Relaxed structures from a DFT study of Ir on B's site in Al7BN8 (Cm)

They can include metastable forms and reference structures, such as a clean host or a free molecule. Learned potentials proposed many of the starting structures, and made any amorphous part.

A periodic cell (Al105B14IrN120, charge +3, atomic moments summing to 0.8 μB), relaxed in r2SCAN with forces of up to 0.16 eV/Å left:
240
Lattice="9.7746 -9.1373 5.2844 -9.7746 -9.1373 -5.2844 4.8652 -9.1373 -10.5552" pbc="T T T"
N -1.743 -19.907 -13.226
Al -4.884 -16.676 -13.165
N -1.744 -16.639 -13.227
Al 0.062 -22.892 -13.136
Al 0.062 -13.654 -13.136
N 0.821 -21.368 -12.265
Ir -2.157 -18.272 -12.27
N 0.48 -18.273 -12.261
N -4.237 -15.221 -12.271
N 0.821 -15.177 -12.266
Al -2.419 -15.075 -12.237
N 2.965 -21.334 -10.668
N 2.966 -15.211 -10.668
N -1.921 -12.175 -10.679
Al -4.921 -15.217 -10.552
N 3.115 -24.372 -10.525
Al 0.125 -21.342 -10.515
Al 4.865 -21.323 -10.548
N 3.072 -18.273 -10.531
N -1.763 -15.232 -10.532
Al 0.125 -15.203 -10.515
Al 4.866 -15.223 -10.548
Al -0.022 -12.167 -10.549
N 3.115 -12.174 -10.525
N -1.848 -18.274 -10.384
Al 0.117 -18.272 -10.434
N 5.485 -25.911 -9.631
Al 2.475 -22.888 -9.631
N 5.484 -22.821 -9.627
N 0.619 -19.805 -9.601
Al 2.51 -19.787 -9.619
N 5.462 -19.819 -9.628
Al 2.51 -16.758 -9.619
N -4.285 -16.721 -9.625
N 0.62 -16.739 -9.601
N 5.463 -16.727 -9.628
N -4.277 -13.735 -9.64
Al -2.397 -13.709 -9.629
N 0.594 -13.663 -9.623
Al 2.476 -13.658 -9.63
N 5.484 -13.725 -9.627
N 0.592 -10.677 -9.628
Al 2.46 -10.684 -9.649
N 5.485 -10.635 -9.631
Al -2.431 -16.608 -9.507
Al 4.934 -22.833 -7.855
Al -4.825 -13.695 -7.862
Al 4.935 -13.713 -7.855
Al -4.819 -10.673 -7.869
Al 4.891 -10.732 -7.881
Al 0.053 -10.645 -7.854
N 3.026 -22.973 -7.789
N 7.922 -22.664 -7.808
N 7.903 -19.913 -7.792
Al 0.078 -19.818 -7.814
Al 4.944 -19.781 -7.843
Al 9.825 -19.796 -7.846
N 3.028 -19.673 -7.783
N 3.028 -16.873 -7.782
Al 4.945 -16.765 -7.843
Al 0.078 -16.728 -7.813
Al 9.825 -16.75 -7.847
N 7.903 -16.632 -7.792
N 7.922 -13.881 -7.807
N -1.854 -13.831 -7.792
Al 0.063 -13.709 -7.842
N 3.026 -13.573 -7.788
N -6.737 -10.789 -7.804
N 3.013 -10.783 -7.798
N -1.86 -10.531 -7.8
N 3.013 -7.489 -7.798
N -1.842 -16.613 -7.739
N 0.654 -21.333 -6.974
Al 2.492 -21.324 -6.965
N 5.696 -21.314 -7.006
B 7.324 -21.28 -6.993
N 10.419 -21.3 -6.976
N 0.813 -18.273 -7.001
B 2.447 -18.273 -6.98
N 5.53 -18.273 -6.984
Al 7.368 -18.273 -6.969
N 10.58 -18.273 -7.002
B 7.324 -15.266 -6.992
N -4.071 -15.226 -7.01
B -2.439 -15.209 -6.958
N 0.655 -15.213 -6.974
Al 2.492 -15.222 -6.964
N 5.697 -15.231 -7.006
N 10.419 -15.246 -6.976
Al 7.356 -12.334 -6.953
B -7.322 -12.199 -7.028
N -4.23 -12.185 -7.009
Al -2.392 -12.18 -6.984
N 0.811 -12.175 -7.007
B 2.429 -12.186 -6.985
N 5.537 -12.187 -6.987
N -4.074 -9.135 -7.029
B -2.443 -9.135 -7.015
N 0.643 -9.135 -6.992
Al 2.472 -9.136 -6.983
N 5.614 -9.136 -6.997
N 2.972 -18.273 -5.394
N 12.734 -18.273 -5.384
N -1.915 -15.221 -5.383
N 7.854 -15.233 -5.394
N -6.781 -12.217 -5.436
N 2.964 -12.175 -5.393
N -1.911 -9.135 -5.414
N 2.964 -6.095 -5.394
Al 4.871 -18.273 -5.269
Al 14.62 -18.273 -5.275
Al -0.013 -15.225 -5.261
Al 9.753 -15.241 -5.265
Al -4.88 -12.202 -5.301
N -1.754 -12.189 -5.259
Al 0.118 -12.187 -5.254
Al 4.853 -12.191 -5.267
N -6.633 -9.135 -5.257
Al -4.743 -9.136 -5.28
Al -0.016 -9.136 -5.281
Al 0.118 -6.084 -5.254
N 3.132 -21.324 -5.246
Al 5.005 -21.315 -5.248
Al 0.124 -18.273 -5.237
N 8.01 -18.273 -5.249
Al 9.882 -18.273 -5.248
N 3.133 -15.221 -5.246
Al 5.005 -15.23 -5.247
N 8.011 -12.177 -5.248
N 3.098 -9.135 -5.248
Al 4.938 -9.135 -5.172
Al -7.303 -10.681 -4.511
Al -7.303 -7.589 -4.512
N 0.611 -19.824 -4.351
Al 2.49 -19.83 -4.366
N 5.492 -19.77 -4.356
Al 7.369 -19.757 -4.359
Al -2.396 -16.783 -4.353
N 5.492 -16.775 -4.356
Al 7.369 -16.789 -4.358
N 0.611 -16.722 -4.351
Al 2.49 -16.716 -4.366
Al 12.235 -16.724 -4.365
N -4.276 -13.68 -4.354
Al -2.392 -13.671 -4.358
N 0.604 -13.726 -4.35
Al 2.48 -13.738 -4.363
N 5.498 -13.673 -4.355
N -4.25 -10.689 -4.397
Al -2.365 -10.69 -4.396
Al 2.457 -10.634 -4.356
N -4.25 -7.582 -4.396
Al -2.365 -7.581 -4.396
N 0.58 -7.639 -4.35
Al 2.456 -7.636 -4.356
N 0.603 -4.545 -4.35
Al 2.48 -4.533 -4.362
N 10.366 -16.731 -4.344
Al 7.377 -13.699 -4.345
N 10.368 -13.745 -4.338
N 5.488 -10.687 -4.34
N 0.58 -10.633 -4.35
Al 7.343 -10.8 -4.222
Al 0.072 -16.763 -2.577
Al 9.828 -16.763 -2.569
Al 4.955 -16.735 -2.584
Al 0.07 -13.692 -2.576
Al 4.95 -13.712 -2.577
Al 9.837 -13.699 -2.558
Al -4.651 -10.746 -2.622
Al 0.049 -10.667 -2.571
Al 0.049 -7.604 -2.571
Al -4.65 -7.525 -2.622
Al 0.07 -4.579 -2.576
N -1.843 -16.879 -2.513
N 7.915 -16.877 -2.515
N 3.038 -16.619 -2.52
N 3.032 -13.822 -2.525
N -1.847 -13.581 -2.508
N 7.921 -13.577 -2.508
N -1.9 -10.775 -2.516
N 7.932 -10.796 -2.455
Al 4.931 -10.648 -2.543
N 3.021 -10.531 -2.522
N 3.021 -7.74 -2.522
Al 4.931 -7.622 -2.543
N -1.9 -7.497 -2.516
N -1.847 -4.69 -2.508
N 3.032 -4.449 -2.525
N 0.665 -18.273 -1.704
Al 2.504 -18.273 -1.728
Al -2.382 -15.24 -1.698
N 0.822 -15.225 -1.734
B 2.452 -15.209 -1.744
N 5.544 -15.222 -1.724
Al 7.382 -15.228 -1.7
N 10.586 -15.233 -1.723
B 12.204 -15.223 -1.701
B -2.42 -12.225 -1.697
N 0.644 -12.176 -1.713
Al 2.486 -12.18 -1.702
N 5.703 -12.182 -1.725
B 7.335 -12.198 -1.674
Al -2.406 -9.136 -1.698
N 0.8 -9.136 -1.731
B 2.44 -9.136 -1.711
N 5.538 -9.135 -1.705
Al 7.379 -9.135 -1.66
N 0.644 -6.095 -1.713
Al 2.487 -6.091 -1.702
B -2.419 -6.045 -1.697
Al -2.382 -3.031 -1.698
N 0.823 -3.046 -1.734
N 2.994 -15.191 -0.152
N 7.859 -12.187 -0.099
N 2.969 -9.136 -0.122
Al 0.117 -15.214 0.014
Al 4.894 -15.207 -0.016
N 8.02 -15.219 0.025
N 3.132 -12.168 0.02
Al 5.01 -12.175 0.033
Al 9.761 -12.184 0.023
Al 0.113 -9.135 0.026
Al 4.874 -9.136 0.017
N 8.023 -9.135 0.05
N 3.133 -6.103 0.02
Al 5.011 -6.097 0.034
Al 0.117 -3.057 0.014
Al 2.497 -13.651 0.902
N 5.498 -13.728 0.93
Al 7.381 -13.738 0.927
Al 2.486 -10.684 0.915
N 5.497 -10.631 0.932
Al 7.378 -10.626 0.931
Al 2.486 -7.587 0.915
N 5.497 -7.64 0.932
Al 2.497 -4.62 0.903
Al 9.847 -10.646 2.707
N 7.932 -10.529 2.771
B 7.343 -9.136 3.564

A periodic cell (Al42B5IrN48, charge -2, atomic moments summing to 1.6 μB), relaxed in r2SCAN with forces of up to 0.15 eV/Å left:
96
Lattice="9.7657 0 0.0055 4.8829 -9.1373 0.0027 -0.0177 0 -10.5579" pbc="T T T"
Al 4.993 -6.078 -10.536
Al 9.716 -6.116 -10.528
N 12.888 -6.082 -10.521
N 8.002 -3.067 -10.529
Al 9.871 -3.075 -10.522
Al 4.85 -3.049 -10.549
Al 0 -0.004 -10.537
N 3.11 -0.001 -10.534
Al 4.995 -0.009 -10.54
Al 7.366 -7.583 -9.687
N 10.421 -7.616 -9.684
Al 12.26 -7.588 -9.658
Al 7.377 -1.563 -9.661
Al 2.477 -1.549 -9.706
N 5.527 -1.55 -9.684
N 5.474 -7.624 -9.634
Al 2.466 -4.606 -9.61
Al 7.357 -4.552 -9.612
N 10.343 -4.617 -9.61
N 5.467 -4.539 -9.616
N 10.355 -1.523 -9.628
N 8.135 -7.136 -8.131
N 3.223 -1.844 -8.075
Al 4.859 -7.555 -7.872
Al 9.869 -7.564 -7.895
Al 5.023 -1.555 -7.889
N 12.724 -7.456 -7.808
N 3.001 -4.751 -7.765
Al 4.906 -4.562 -7.835
Al 9.773 -4.602 -7.834
N 7.87 -4.335 -7.764
N 7.833 -1.665 -7.811
Al 9.749 -1.577 -7.848
N 5.162 -9.121 -7.029
N 10.388 -9.125 -6.989
Al 12.293 -9.129 -6.962
N 5.519 -6.081 -6.991
N 10.604 -6.08 -6.977
B 12.196 -6.085 -7.006
Al 7.365 -5.999 -6.998
Al 2.459 -3.069 -6.965
N 5.702 -3.059 -6.987
N 10.373 -3.085 -6.989
B 7.309 -3.036 -7.015
Ir 2.375 -0.279 -6.878
N 12.755 -6.109 -5.365
N 7.862 -3.036 -5.371
Al 4.872 -6.108 -5.272
N 7.996 -6.082 -5.25
Al 9.745 -3.053 -5.265
Al 9.82 -9.133 -5.204
Al 9.88 -6.095 -5.248
N 3.128 -3.086 -5.229
Al 4.996 -3.054 -5.248
Al 0.049 -0.019 -5.229
N 7.93 -0.003 -5.186
N 8.022 -9.114 -4.888
Al 2.486 -4.567 -4.363
N 5.495 -4.608 -4.354
Al 7.371 -4.582 -4.368
Al 2.458 -1.579 -4.358
N 5.477 -7.603 -4.337
N 10.405 -7.598 -4.317
Al 12.257 -7.63 -4.325
Al 7.365 -7.542 -4.284
N 10.372 -4.55 -4.342
N 10.329 -1.564 -4.316
N 5.518 -1.54 -4.33
Al 7.372 -1.514 -4.327
Al 4.946 -7.629 -2.558
Al 9.824 -7.596 -2.563
Al 4.94 -4.568 -2.584
Al 9.826 -4.584 -2.57
Al 4.925 -1.553 -2.579
N 12.8 -7.748 -2.481
N 7.908 -7.438 -2.464
N 7.914 -4.671 -2.539
N 3.03 -4.478 -2.53
N 3.009 -1.71 -2.482
Al 9.828 -1.525 -2.543
N 7.916 -1.4 -2.479
N 5.685 -6.085 -1.737
B 7.343 -6.075 -1.706
N 10.416 -6.088 -1.693
Al 12.256 -6.095 -1.679
B 2.457 -3.068 -1.714
N 5.531 -3.062 -1.711
Al 7.371 -3.056 -1.69
N 10.572 -3.064 -1.718
N 0.663 -0.005 -1.705
Al 2.505 -0.007 -1.719
N 5.691 -0.009 -1.743
B 7.34 -0.015 -1.706
N 7.838 -6.048 -0.196
N 2.969 -3.095 -0.167
N 7.893 -0.009 -0.117

A periodic cell (Al105B14IrN120, charge -4), relaxed in r2SCAN:
240
Lattice="9.7746 -9.1373 5.2844 -9.7746 -9.1373 -5.2844 4.8652 -9.1373 -10.5552" pbc="T T T"
Al -4.897 -18.275 -15.831
N -1.682 -20.145 -13.364
N -1.671 -16.376 -13.379
Al -4.865 -16.696 -13.166
Al 0.028 -22.827 -13.116
Al 0.026 -13.723 -13.116
N 0.865 -21.337 -12.281
N 0.679 -18.272 -12.318
N -4.252 -15.202 -12.271
N 0.869 -15.21 -12.28
Al -2.398 -15.2 -12.241
Ir -2.357 -18.284 -11.528
N 3.016 -21.33 -10.681
N 3.017 -15.219 -10.68
N -1.915 -12.151 -10.666
N 3.125 -24.36 -10.557
Al -4.918 -15.211 -10.558
Al -0.02 -12.186 -10.561
N 3.125 -12.189 -10.557
Al 0.115 -21.317 -10.544
Al -0.075 -18.277 -10.534
N 3.149 -18.274 -10.543
N -1.752 -15.16 -10.506
Al 0.115 -15.233 -10.544
N 5.488 -25.897 -9.662
Al 2.49 -22.866 -9.657
N 0.67 -19.814 -9.664
Al 2.501 -19.772 -9.665
Al 2.5 -16.777 -9.665
N 0.669 -16.737 -9.665
Al 2.49 -13.682 -9.657
N 0.602 -10.684 -9.651
Al 2.479 -10.706 -9.658
N 5.488 -10.653 -9.662
N 5.501 -22.828 -9.634
N 5.501 -19.822 -9.635
N -4.381 -16.66 -9.579
Al -2.472 -16.671 -9.626
N 5.502 -16.727 -9.635
N -4.288 -13.7 -9.638
Al -2.404 -13.7 -9.627
N 0.616 -13.671 -9.644
N 5.501 -13.722 -9.634
N -1.623 -18.275 -9.449
Al 4.949 -22.839 -7.856
Al -0.02 -19.808 -7.938
Al 4.946 -19.779 -7.86
Al 9.836 -19.81 -7.857
Al 4.946 -16.769 -7.86
Al -0.021 -16.741 -7.939
Al 9.836 -16.739 -7.857
Al -4.817 -13.679 -7.857
Al 0.052 -13.719 -7.869
Al 4.949 -13.71 -7.855
Al -4.817 -10.661 -7.863
Al 4.91 -10.716 -7.882
Al 0.107 -10.638 -7.857
N 3.03 -22.934 -7.82
N 7.889 -22.62 -7.75
N 7.924 -19.892 -7.798
N 3.038 -19.659 -7.812
N 3.038 -16.889 -7.812
N 7.925 -16.654 -7.797
N 7.891 -13.922 -7.751
N -1.856 -13.758 -7.793
N 3.03 -13.615 -7.82
N 2.986 -10.867 -7.827
N -6.734 -10.775 -7.839
N -1.825 -10.514 -7.799
N 2.986 -7.407 -7.827
N -1.916 -16.442 -7.703
N 0.784 -18.275 -7.065
N 5.208 -9.137 -7.091
N 0.634 -21.307 -7.014
Al 2.471 -21.3 -7.005
N 5.689 -21.297 -7.013
B 7.341 -21.313 -7.005
N 10.419 -21.324 -6.996
B 2.427 -18.274 -7.043
N 5.539 -18.274 -6.991
Al 7.38 -18.273 -6.975
N 10.586 -18.274 -7.015
N 5.69 -15.251 -7.013
N -4.105 -15.187 -6.978
B -2.444 -15.21 -6.964
N 0.634 -15.243 -7.015
Al 2.471 -15.249 -7.005
B 7.341 -15.235 -7.004
N 10.42 -15.226 -6.996
B -7.31 -12.205 -7.023
N -4.228 -12.164 -6.995
N 0.805 -12.195 -7.024
B 2.432 -12.183 -7.029
N 5.523 -12.21 -6.986
Al 7.377 -12.206 -6.953
Al -2.383 -12.149 -6.973
N -4.048 -9.137 -7.027
B -2.394 -9.137 -7.006
N 0.744 -9.137 -7.008
Al 2.655 -9.137 -6.975
N -6.795 -12.204 -5.503
N 2.967 -18.275 -5.417
N 12.746 -18.274 -5.394
N 7.86 -15.262 -5.383
N 2.962 -12.199 -5.415
N -1.83 -9.138 -5.418
N 2.961 -6.075 -5.414
N 3.123 -21.306 -5.276
Al 5.002 -21.304 -5.261
Al 0.098 -18.275 -5.312
Al 4.868 -18.275 -5.281
Al 9.894 -18.275 -5.257
N -1.918 -15.189 -5.343
Al -0.023 -15.23 -5.297
N 3.123 -15.243 -5.276
Al 5.002 -15.245 -5.261
Al 9.755 -15.226 -5.276
Al -4.895 -12.151 -5.27
N -1.733 -12.178 -5.252
Al 0.143 -12.188 -5.263
Al 4.858 -12.201 -5.273
N -6.624 -9.137 -5.275
Al -4.732 -9.137 -5.259
Al 0.074 -9.137 -5.293
N -1.732 -6.097 -5.251
Al 0.144 -6.086 -5.263
N 8.019 -18.275 -5.25
N 8.023 -12.257 -5.219
N 3.127 -9.137 -5.199
Al 5.095 -9.138 -5.248
N 0.597 -19.812 -4.38
Al 2.478 -19.82 -4.386
N 5.498 -19.761 -4.356
Al 7.383 -19.757 -4.353
Al -2.388 -16.79 -4.406
N 5.499 -16.788 -4.356
Al 7.383 -16.792 -4.353
N 0.597 -16.737 -4.381
Al 2.478 -16.728 -4.387
N 10.376 -16.728 -4.367
Al 12.254 -16.705 -4.374
N 0.618 -13.742 -4.372
Al 2.493 -13.743 -4.39
N 5.487 -13.712 -4.354
N 10.391 -13.742 -4.359
Al -7.262 -10.676 -4.422
N -4.191 -10.67 -4.398
Al -2.34 -10.673 -4.373
N 0.637 -10.647 -4.356
Al 2.531 -10.632 -4.352
Al -7.262 -7.595 -4.425
N -4.188 -7.605 -4.401
Al -2.338 -7.602 -4.373
N 0.637 -7.627 -4.356
Al 2.532 -7.642 -4.351
N 0.618 -4.532 -4.372
Al 2.493 -4.531 -4.389
N -4.291 -13.654 -4.339
Al 7.37 -13.715 -4.342
Al -2.402 -13.647 -4.347
N 5.394 -10.753 -4.293
Al 7.304 -10.745 -4.337
Al 0.072 -16.768 -2.598
Al 4.957 -16.75 -2.579
Al 9.882 -16.774 -2.572
N 3.041 -16.638 -2.556
N 3.04 -13.825 -2.554
Al 0.082 -13.695 -2.597
Al 4.957 -13.733 -2.573
Al 9.827 -13.692 -2.585
Al -4.775 -10.68 -2.606
Al 0.098 -10.674 -2.581
Al -4.772 -7.59 -2.609
Al 0.099 -7.6 -2.58
Al 0.083 -4.58 -2.596
N 3.04 -4.449 -2.552
N -1.846 -16.886 -2.541
N 7.95 -16.898 -2.514
N 7.919 -13.655 -2.507
N -1.824 -13.582 -2.523
N -1.804 -10.787 -2.524
Al 4.939 -10.671 -2.538
N 3.023 -10.534 -2.48
N 3.023 -7.74 -2.48
Al 4.94 -7.604 -2.538
N -1.802 -7.488 -2.525
N -1.822 -4.692 -2.523
N 7.859 -10.971 -2.417
Al 7.404 -9.138 -1.877
N 0.816 -15.229 -1.765
N 0.818 -3.045 -1.764
N 0.664 -18.274 -1.724
Al 2.509 -18.274 -1.716
Al 7.392 -15.263 -1.687
Al -2.379 -15.226 -1.725
B 2.465 -15.204 -1.739
N 5.547 -15.248 -1.71
N 10.579 -15.217 -1.74
B 12.206 -15.229 -1.745
B -2.406 -12.195 -1.707
N 0.678 -12.194 -1.72
Al 2.515 -12.195 -1.694
N 5.67 -12.225 -1.693
B 7.331 -12.204 -1.678
Al -2.366 -9.136 -1.715
N 0.834 -9.137 -1.731
B 2.46 -9.138 -1.708
N 5.547 -9.138 -1.727
B -2.405 -6.077 -1.706
N 0.679 -6.081 -1.719
Al 2.515 -6.08 -1.694
Al -2.38 -3.048 -1.725
N 2.979 -15.207 -0.225
N 7.857 -12.223 -0.057
N 2.998 -9.138 -0.107
Al 4.878 -15.262 0.015
Al 0.138 -15.223 -0.001
Al 0.032 -12.191 0
N 3.133 -12.197 0.042
Al 5.007 -12.208 0.048
Al 9.751 -12.181 -0.012
Al 0.146 -9.137 0.019
Al 4.906 -9.137 -0.008
N 8 -9.138 -0.048
Al 0.032 -6.084 0
N 3.133 -6.078 0.042
Al 5.008 -6.067 0.049
Al 0.139 -3.052 0
N 5.482 -13.758 0.945
Al 7.372 -13.766 0.939
Al 2.52 -13.705 0.942
Al 2.517 -10.692 0.92
N 5.503 -10.64 0.92
Al 7.386 -10.623 0.879
Al 2.517 -7.584 0.92
N 5.503 -7.635 0.92
Al 2.52 -4.571 0.942
Al 9.846 -10.644 2.688
N 7.929 -10.526 2.745
B 7.352 -9.137 3.55

A periodic cell (Al42B5IrN48, charge -4), relaxed in r2SCAN with forces of up to 0.21 eV/Å left:
96
Lattice="9.7657 0 0.0055 4.8829 -9.1373 0.0027 -0.0177 0 -10.5579" pbc="T T T"
Al 9.878 -9.133 -10.538
Al 4.981 -6.062 -10.524
Al 9.714 -6.103 -10.524
N 12.871 -6.051 -10.518
N 7.995 -3.067 -10.533
Al 4.807 -2.987 -10.504
N 5.463 -7.618 -9.66
N 10.39 -7.595 -9.659
Al 2.481 -1.454 -9.693
N 5.572 -1.508 -9.685
N 10.324 -1.513 -9.704
Al 7.37 -7.733 -9.627
Al 12.242 -7.563 -9.642
N 10.349 -4.594 -9.626
Al 2.481 -4.526 -9.605
N 5.443 -4.513 -9.619
Al 7.333 -4.545 -9.624
Al 7.406 -1.548 -9.639
N 3.306 -2.317 -8.286
N 8.023 -7.275 -7.981
Al 9.809 -7.709 -7.856
Al 4.893 -7.543 -7.873
Al 9.887 -1.52 -7.872
Al 4.926 -1.436 -7.891
N 12.754 -7.458 -7.823
Al 9.799 -4.591 -7.847
Al 4.86 -4.484 -7.84
N 7.89 -4.359 -7.789
N 7.925 -1.692 -7.814
N 2.965 -4.85 -7.75
Ir 2.764 -0.296 -7.573
B 12.177 -6.143 -7.065
B 7.325 -3.004 -7.064
N 5.158 -9.085 -7.008
N 10.566 -6.121 -7.009
N 5.502 -6.025 -6.996
Al 7.342 -5.973 -6.978
Al 2.464 -3.159 -6.989
N 10.395 -3.079 -6.988
N 5.738 -3.008 -7.003
N 10.587 -9.122 -6.902
Al 7.56 -0.008 -6.944
Al 4.866 -6.082 -5.277
Al 9.889 -6.099 -5.269
N 12.754 -6.118 -5.344
N 3.141 -3.074 -5.263
Al 5.025 -3.026 -5.274
N 7.885 -3.028 -5.344
Al 9.757 -3.037 -5.276
Al 4.982 -9.12 -5.229
Al 9.802 -9.136 -5.222
N 8.003 -6.054 -5.246
N 12.878 -9.134 -5.129
N 8.019 -9.112 -4.868
Al 2.498 -4.565 -4.378
N 5.499 -4.58 -4.351
Al 7.377 -4.567 -4.354
N 10.381 -4.545 -4.36
Al 2.508 -1.567 -4.362
N 10.385 -1.549 -4.356
N 5.498 -7.56 -4.342
N 10.403 -7.588 -4.313
Al 12.253 -7.631 -4.322
Al 7.385 -7.539 -4.314
N 5.529 -1.534 -4.317
Al 7.379 -1.501 -4.327
Al 4.95 -7.599 -2.575
Al 9.815 -7.585 -2.567
Al 9.824 -4.577 -2.587
N 3.037 -4.484 -2.557
Al 4.944 -4.542 -2.576
Al 4.928 -1.538 -2.574
Al 9.839 -1.516 -2.584
N 12.807 -7.724 -2.477
N 7.9 -7.387 -2.485
N 7.916 -4.65 -2.523
N 3.014 -1.728 -2.526
N 7.929 -1.394 -2.482
N 5.545 -9.125 -1.751
Al 7.389 -9.134 -1.819
N 10.559 -3.057 -1.76
N 10.592 -9.126 -1.748
B 12.228 -9.125 -1.701
N 5.683 -6.066 -1.726
B 7.342 -6.088 -1.683
N 10.41 -6.075 -1.692
Al 12.254 -6.075 -1.68
B 2.464 -3.048 -1.737
N 5.524 -3.04 -1.688
Al 7.364 -3.035 -1.683
N 2.94 -3.065 -0.25
N 8.051 -9.13 -0.151
N 12.773 -9.116 -0.126
N 7.833 -6.074 -0.144
Al 4.894 -9.125 -0.015
Al 9.886 -3.064 0.004
